First-principles data

Formula & Method & Remark & Result \\
\hline
InN (0001)A on Li2CeN2 (0001) & r2SCAN+rVV10 & - & work of separation 2.60 J m-2; shortest interatomic distance across the interface 1.95 Å \\
Ag2BaGeS4 (001)/cubic C (100) junction & r2SCAN+rVV10 with HSE06 band edges & - & valence band offset of Ag2BaGeS4 with respect to C 0.333 eV; conduction band offset of Ag2BaGeS4 with respect to C -3.35 eV \\
Sc deposited on BAs (001) & DFT-r2SCAN & - & γ_int -2.77 J m-2 \\
ZrB2 (0001) on Al (111) & r2SCAN+rVV10 & - & work of separation 3.56 J m-2; shortest interatomic distance across the interface 2.75 Å; Φ(ZrB2) − Φ(Al) 0.576 eV \\
Sn on CdZnTe2(001) & r2SCAN with HSE06 band edges & this method failed a lab check: a barrier's change between two contacts on one III–V crystal; this method failed a lab check: a barrier's change between two nitrides or other such compounds on Si or Ge & Schottky barrier Φn 0.627 eV; Schottky barrier Φp 0.850 eV \\
CoAl2O4 (110)/YScO3 (001) junction & r2SCAN+rVV10 with HSE06 band edges & - & valence band offset of CoAl2O4 with respect to YScO3 1.19 eV; conduction band offset of CoAl2O4 with respect to YScO3 -0.0204 eV \\
Pnma P2O5(100) on F-43m BeSe(100) & r2SCAN+rVV10 & - & work of separation 0.315 J m-2; shortest interatomic distance across the interface 1.70 Å; interface dipole potential -1.39 eV \\
NbAu2 (10-10) on GdVO4 (100) & r2SCAN+rVV10 & this method failed a lab check: work of separation & work of separation 2.04 J m-2 \\
Cu (110) on Bi2Se3O10 (100) & r2SCAN+rVV10 & - & shortest interatomic distance across the interface 1.97 Å; interface dipole potential -2.00 eV \\
WS2 (0001)/LiO (0001) junction & r2SCAN+rVV10 with HSE06 band edges & - & valence band offset of WS2 with respect to LiO -0.0630 eV; conduction band offset of WS2 with respect to LiO -2.92 eV \\
Cr3Si (110) on cubic TaN (100), lattice match 2 & r2SCAN+rVV10 & - & work of separation 4.21 J m-2; shortest interatomic distance across the interface 1.98 Å; Φ(Cr3Si) − Φ(TaN) 1.10 eV \\
Pt (100) on RbO (011) & r2SCAN+rVV10 & this method failed a lab check: work of separation & work of separation 0.791 J m-2 \\